First-principles data

r2SCAN+rVV10 predicts that monoclinic Sr₄AsPBr₂ (P2/m) has an rms displacement of Sr along the a axis at 298 K of 0.104 Å, a root mean square displacement (RMSD) of Sr along the crystallographic b axis at 298 K of 0.103 Å, a root mean square atomic displacement (Sr, ∥ c, 298 K) of 0.107 Å, an rms displacement of As along the a axis at 298 K of 0.093 Å, a root mean square displacement (RMSD) of As along the crystallographic b axis at 298 K of 0.094 Å and a root mean square atomic displacement (As, ∥ c, 298 K) of 0.114 Å. r2SCAN meta-GGA predicts that tetragonal calcium tantalum oxide Ca₃Ta₂O₈ (I4₁/a) has a root mean square atomic displacement (Ca, ∥ c, 298 K) of 0.088 Å, an rms thermal displacement of Ca atoms normal to the c axis at 298 K of 0.081 Å, a root mean square atomic displacement (Ta, ∥ c, 298 K) of 0.059 Å, an rms thermal displacement of Ta atoms normal to the c axis at 298 K of 0.061 Å, a root mean square atomic displacement (O, ∥ c, 298 K) of 0.086 Å and an rms thermal displacement of O atoms normal to the c axis at 298 K of 0.086 Å. r2SCAN meta-GGA predicts that orthorhombic mercury beryllium selenide HgBeSe₂ (Pna2₁) has an rms displacement of Hg along the a axis at 298 K of 0.148 Å, a root mean square displacement (RMSD) of Hg along the crystallographic b axis at 298 K of 0.143 Å, a root mean square atomic displacement (Hg, ∥ c, 298 K) of 0.138 Å, an rms displacement of Be along the a axis at 298 K of 0.109 Å, a root mean square displacement (RMSD) of Be along the crystallographic b axis at 298 K of 0.107 Å and a root mean square atomic displacement (Be, ∥ c, 298 K) of 0.107 Å. r2SCAN+rVV10 gives rhombohedral scandium(III) chloride (ScCl₃) (R3̄) a root mean square atomic displacement (Sc, ∥ c, 298 K) of 0.147 Å, an rms thermal displacement of Sc atoms normal to the c axis at 298 K of 0.139 Å, a root mean square atomic displacement (Cl, ∥ c, 298 K) of 0.150 Å and an rms thermal displacement of Cl atoms normal to the c axis at 298 K of 0.161 Å.